Calculations on AlGa2P2Sb [Cm] (+2% biaxial strain in the (100) plane) with DFT-LDA yield an elastic strain energy of 8.915 meV/atom and an average in-plane stress (tensile positive) of 3.122 GPa.
With SOGGA11, we obtain for MgNi [P4/mmm] (remark: without LO-TO splitting) a highest Γ-point phonon frequency of 258 cm⁻¹.
Calculations on BaCuSn3 [I4mm] with TM yield a formation enthalpy of -0.50 eV atom⁻¹.
Calculations on HfTaNiSi₃ [Amm2] with HSE12s yield a bulk elastic modulus of 159 GPa.
With GGA-PBEsol, we obtain for Mo₆CoCu [Pm3̄] a volume of 14.2 Å^3/atom.
With HSE, we obtain for ordered Ti₂Mo₀.₅W₀.₅C₂ [Pm] a density of states N(E) averaged over approximately E_F ± 0.4 eV of 0.196 states/eV per atom and a highest zone-center phonon frequency of the computed cell of 735.3 cm⁻¹.
With HSE, we obtain for Li₂BaSe₂ [I4/mmm] a ρ_calc of 4.493 g/cc, an average nearest-neighbor distance of 2.736 Å, a cell length a of 4.118 Å, a unit cell dimension c of 13.47 Å and an average nearest-neighbor distance at the 4-coordinate Se site of 2.557 Å.
With GGA-PBEsol, we obtain for CsKRb2Na4Te4 [I4mm] a volume of 36.6 Å^3/atom.